Computed values

At the r2SCAN meta-GGA level, Ba₃CaSn₂O₆ (space group P3̄m1, #164) (remark: has imaginary modes; without LO-TO splitting) shows a highest phonon wavenumber at q = 0 (without LO–TO splitting) of 682 cm⁻¹.